r2SCAN+rVV10 predicts that a short-circuited Rh(111)/wurtzite GaN(0001)/Rh(111) capacitor (8 cation layers, fcc rhodium pseudomorphic to the film, single ferroelectric domain, abrupt junctions) (remark: not checked against measurements) has a P⊥ (E = 0, mid-film structure, vs. layered hexagonal) of 134.3 μC cm⁻², an electric displacement field at the center of the film of 134.7 μC cm⁻², an out-of-plane lattice strain in the center of the film relative to bulk under the same in-plane strain of 0.0 % and an average out-of-plane polar cation–anion displacement in the bulk of 0.64 Å.
r2SCAN-D4/SMD//B3LYP-D4 with no outer waters gives the aqueous conversion of [CoF(OH)(H2O)4]⁺ (octahedral, singlet) to [CoF(OH)(H2O)4]⁺ (octahedral, quintet) (remark: not checked against measurements) a standard free energy change ΔG° at 25 °C of -5.5 kJ/mol.
RPBE//r2SCAN+rVV10 predicts that an inhibitor layer of benzenethiol (bound by PhSH → C6H5S* + ½ H2) on bare Cu(111) (1.48 nm² cell) (remark: r2SCAN+rVV10 missed its lab check on layers' densities and losses) has a ΔE per molecule added, θ = 0 → 0.7 nm⁻² of 0.14 eV, a ΔE per molecule added, θ = 0.7 → 1.3 nm⁻² of 0.17 eV, a ΔE per molecule added, θ = 1.3 → 2 nm⁻² of 0.10 eV, a ΔE per molecule added, θ = 2 → 2.7 nm⁻² of -0.17 eV, a ΔE per molecule added, θ = 2.7 → 3.4 nm⁻² of 0.26 eV and a ΔE per molecule added, θ = 3.4 → 4 nm⁻² of 0.38 eV.
HISS predicts that ordinary oxygen site in the vicinity of the interface of amorphous HfO2 on amorphous In3GaZn2O8 (1.1 Å into the amorphous HfO2 from interface 1, total charge +1, reaction: O-H → H on another O, sought towards the channel's middle) (remark: one path at one site in one model; not checked against measurements) has a forward reaction barrier of 1.22 eV, a barrier height for the reverse reaction of 0.52 eV and an energy difference between final and initial states, E_f − Ei of 0.70 eV.
DFT (PBEsol) predicts that B interstitial migration in wurtzite GaN (P63mc, No. 186) (path: the lowest for long-range travel within one plane, charge +3) (remark: a rival form or path lies close; not checked against measurements) has a lowest principal value of the migration dipole tensor, P_saddle − ⟨P_ground⟩ with the ground state averaged over its orientations (positive when it dilates the lattice) of -2.3 eV, a ΔP2 (ΔP1 ≤ ΔP2 ≤ ΔP3), principal values of the saddle-point elastic dipole minus the orientation-averaged ground-state dipole, positive = expansive of -0.3 eV and a largest principal value of the saddle-point elastic dipole tensor relative to the orientationally averaged ground-state dipole tensor (positive for lattice expansion) of 7.5 eV.
r2SCAN with semicore states gives an O atom (bonded to 1 Ga and 2 Zn at 1.84 to 1.96 Å) in amorphous oxide of Ga and Zn in the atomic ratio 1:5 (no defects, quench #1) (remark: such values missed their lab check; a learned potential made the glass; the sign means little, as η is near 1) a ¹⁷O quadrupolar coupling constant C_Q of -3.96 MHz.
HSE06 ΔSCF on r2SCAN geometries predicts that an O atom (neighbours Ga at 1.85 Å (which has 4 O), Ga at 1.86 Å (4 O), In at 2.21 Å (5 O); 2.96 Å from the defect) at an O vacancy holding one H (charge +1; as H on metal; the missing O was bonded to 2 In and 1 Ga; nearest metals Ga at 2.0 Å, In at 2.1 Å, In at 2.7 Å, Ga at 3.0 Å and Zn at 3.3 Å) in amorphous InGaZnO4 with a low mass density of 5.53 g cm⁻³ (remark: not checked against measurements; a learned potential made the glass; without the cell's charged background, about 0.2 eV higher per unit of positive charge) has an O 1s binding energy relative to the average for oxygen in the defect-free film of 0.27 eV.
harmonic transition-state theory on optB88-vdW//rev-vdW-DF2 predicts that CH3Cl* → CH3* + Cl* on Si-terminated TiSi(210) (b < c < a) (remark: the same calculation in rev-vdW-DF2 missed its lab check on barriers) has a decadic logarithm of the forward rate coefficient in s⁻¹ at 200 °C of 3.7, a decadic logarithm of the forward rate coefficient in s⁻¹ at 300 °C of 5.4, a decadic logarithm of the forward rate coefficient in s⁻¹ at 400 °C of 6.5, a log10 of the reverse rate constant in s⁻¹ at 300 °C, per site at unit coverages of -4.7 and a log₁₀ of the surface reaction probability per collision from the gas phase at 300 °C of -3.7.
a collision-limit estimate on ωB97M-V//PBE0-D3(BJ) predicts that the gas-phase reaction TiF4(SMe2) → TiF4 + Me2S (remark: not checked against measurements) has a log10 of an upper bound on the high-pressure rate constant in s⁻¹ at 200 °C of 11.9 and a log10 of an upper bound on the high-pressure rate constant in s⁻¹ at 300 °C of 12.9.
r2SCAN-D4//ωB97X-D3(BJ) gives dissociative electron ionisation of an isolated SbO2(OH) molecule giving neutral SbO(OH), O⁺ and 2 outgoing electrons (remark: not checked against measurements) a 0 K thermochemical limit for the reaction of 16.04 eV.
DFT (PBEsol) gives HfO2:Mg (Pca2₁, 3.12% cation-site substitution, 1.56% of O sites vacant for charge balance) (epitaxial constraint: polar phase (111), biaxial strain -3%, orientation of lowest energy for this phase, 1 SQS, Hf31MgO63) (remark: not checked against measurements) a minimum pseudocubic lattice parameter of 4.973 Å, a middle pseudocubic lattice parameter of 5.007 Å and a max(apc, bpc, cpc) of 5.154 Å.
r2SCAN+rVV10 gives the reaction Mo(NMe2)3* + H2 → MoH(NMe2)2* + HNMe2 on O-bound tris(dimethylamido)molybdenum fragment from the reaction of Mo(NMe2)4 with surface O-H (byproduct HNMe2) on amorphous Al2O3 having 7.2 OH per nm² (A = 1.11 nm² per cell) (remark: not checked against measurements; a spin crossing wasn't calculated; a structure isn't fully relaxed; one patch of a glass that a learned potential made; the path was followed in a higher electronic state; the precursor's own reaction is doubtful; the slab has a lower form) a transition-state energy relative to the separated reactants of 0.54 eV and a maximum barrier from a local minimum on the reaction path of 0.71 eV.
optB88-vdW//rev-vdW-DF2 gives the elementary step Ta(NH)Br* → Ta(HBr)N* on the N termination of ε-TaN(10-11) (remark: this method puts whole depositions too far uphill) a reaction energy for separately adsorbed reactants and products of 2.32 eV.
r2SCAN+rVV10 gives an unsupported 10-cation-layer slab model of the brookite TiO2 (001) surface (hkl relative to a 9.2 Å × 5.4 Å × 5.1 Å cell, unpassivated) (remark: not checked against measurements) a ⟨dM–O⟩ for surface μ_2-O of 1.83 Å and an avg. Bader charge of surface O (CN = 2) of -1.12 e.
hybrid DFT (HSE06) gives a B–H defect pair (B_Si–H_i) in Si2N2O (Cmc21, No. 36) (ground-state configuration in each charge state) (remark: the supercell may bias an open shell's anisotropy; not checked against measurements) a lowest eigenvalue of the elastic dipole tensor in charge state +1, with the Fermi level at the VBM (positive for lattice expansion) of -14.5 eV, an elastic dipole tensor, middle principal component, q = +1, EF at VBM, positive if the defect expands the lattice of -10.3 eV and a P1 in the +1 charge state for EF = Ev (elastic dipole principal values ordered P1 ≥ P2 ≥ P3, positive for dilatation of the crystal) of -8.0 eV.
DFT (r2SCAN) predicts that Sc-doped, O-deficient tetragonal ZrO2 (P42/nmc) with Sc on 6.25% of cation sites and compensating vacancies on 1.56% of O sites (epitaxial constraint: polar phase (111), biaxial strain -3%, orientation of lowest energy for this phase, 1 SQS, Zr30Sc2O63) (remark: not checked against measurements; the tetragonal cell is distorted, and is tetragonal only on average) has a calculated E_gap (counting any defect levels) of 4.19 eV.